DFT results

## Ca adatom on a free-standing 1H-MoS2 monolayer with a V_S2 column vacancy (top and bottom S of the same column missing), TS for passing through the sheet
r2SCAN+rVV10 results
out-of-plane distance from the centre plane of the sheet: 0.00 Å
Ca Bader charge: 1.10 e
m_Hirshfeld(Ca): 0.00 μB
total magnetic moment: 0 μB
d_min(Ca–Mo): 2.43 Å
d_min(Ca–S): 3.01 Å

## isolated neutral La–Au diatomic system, lowest-energy state found, zero impact parameter, as a function of c.m. collision energy
scalar-relativistic LDA results
remark: not checked against measurements
internuclear separation at closest approach for E = 1 eV: 1.932 Å
internuclear separation at closest approach for E = 3 eV: 1.864 Å
internuclear separation at closest approach for E = 10 eV: 1.712 Å
internuclear separation at closest approach for E = 30 eV: 1.510 Å
internuclear separation at closest approach for E = 100 eV: 1.257 Å
internuclear separation at closest approach for E = 300 eV: 1.024 Å

## the reaction CH3CH(CH3)CH3* → CH3CH(CH2)CH3* + H* on Al-terminated θ-CuAl2(001)
RPBE//rev-vdW-DF2 results
remark: not checked against measurements
reaction energy E_rxn, non-interacting separate adsorbates: 0.44 eV

## HfSiO4 (space group I41/amd), vacancy of Hf next to interstitial H, charge 0, spin 1/2, about C1 symmetry, nucleus: O with 1 Si at 1.70 Å and 1 Hf at 2.40 Å, with the most spin
DFT-HSE06 results
remark: this charge is never the stable one
¹⁷O HFC principal value Aii (lowest in magnitude): 89.0 MHz
¹⁷O A-tensor eigenvalue of intermediate magnitude: 92.2 MHz
¹⁷O principal hyperfine coupling constant (largest in magnitude): -303 MHz
core-polarisation term of the isotropic ¹⁷O HFCC: 110 MHz

## SrTiO3 (perovskite, 8 f.u. cell, 4 Ca in place of Sr), one quasi-random cell, (001) film clamped to the lattice of LaNiO3, space group Pm, pseudocubic axes a ≤ b
r2SCAN+rVV10 results
remark: not checked against measurements; for one orientation of the dopants
length of lattice vector a: 3.806 Å
unit-cell dimension b: 3.806 Å
c-axis lattice constant: 3.922 Å
volume per f.u.: 56.80 Å^3

## Al0.67Sc0.33N (wurtzite), Y content 16.7% of cation sites, (0001) film, 0% epitaxial strain, one Al24Sc16Y8N48 SQS supercell, single-domain state
DFT-PBEsol results
remark: not checked against measurements
33 component of the piezoelectric stress tensor e: 3.20 C/m2
31 component of the piezoelectric stress tensor e: -0.86 C/m2
15 component of the piezoelectric stress tensor e: -0.23 C/m2
e31,f: -3.66 C/m2

## m-HfO2, carbon–tin complex (C_O–Sn_Hf), charge +2, at a 3-fold site of O, C1 symmetry, atom: the defect's C, with 3 O, 1 Sn and 1 Hf as neighbours
DFT-r2SCAN results
largest eigenvalue of the on-site force-constant matrix (all other atoms held fixed): 46.3 eV/Å²
on-site force constant along the intermediate principal axis (all other atoms fixed): 28.3 eV/Å²
on-site force constant along the softest direction (all other atoms fixed): 24.4 eV/Å²

## amorphous InGaZnO4 surface bearing 6.9 OH groups per nm², reaction C4H9S* + H* → BuSH at a full inhibitor layer of butanethiol (bound by BuSH + OH* → C4H9S* + H2O; 5.2 per nm²), 1.16 nm² of surface per supercell
transition-state theory on HSE06-D3(BJ)//r2SCAN+rVV10 results
remark: r2SCAN+rVV10 missed its lab check on layers' densities and losses; one patch of a glass that a learned potential made; the slab has a lower form
Arrhenius activation energy in the forward direction at 250 °C: 1.30 eV
log10 of the first-order rate constant of the forward reaction in s⁻¹ at 250 °C: 0.4
log10 kr (reverse reaction, kr in s⁻¹) at 250 °C: 11.9
activation energy from the local Arrhenius slope for gaseous product desorption at 250 °C: 0.85 eV
log10(k_des/s⁻¹) of the gaseous product at 250 °C: 9.7